Computed values

SnMg4Se2STe2 (space group #6) by SevenNet-0 (machine-learned potential) → energy of mixing from Mg4SnS3Te2 and Mg4SnSe3Te2 in the R3m structure 3.042 meV/atom